Computed values

## ordered W₀.₅Mo₀.₅Ru (Pmmm)
optPBE-vdW results
bulk modulus K: 286 GPa

## Si3GeTe4I4 (P1)
sX-LDA results
calculated band gap: 1.0 eV

## InSbO₃ (R3m)
MACE-MPA-0 (machine-learned potential) results
E_form: -1.5 eV atom⁻¹

## AlMg₂ (P6₃/mmc)
DFT (LDA) results
electronic density of states near the Fermi level (within about 0.2 eV): 0.395 states/eV per atom

## HfNi5 (Cmmm), on the lattice of HfPd5
DFT-PBEsol results
frequency of the lowest Γ-point optical mode (negative values denote imaginary frequencies): 57.97 1/cm

## CaScCu2Pb2 (P-3m1), +1% biaxial strain in the (0001) plane
SevenNet-0 (machine-learned potential) results
remark: without LO-TO splitting
highest-frequency Γ mode without LO–TO splitting: 163 1/cm

## Pt₂ZnSi₂ (C2/m)
MACE-MPA-0 (machine-learned potential) results
frequency of the lowest Γ-point optical mode (negative values denote imaginary frequencies): 42.17 1/cm

## Rh₂YB₂C (I4/mmm)
DFT-PBEsol results
mean atomic volume: 12 Å³ per atom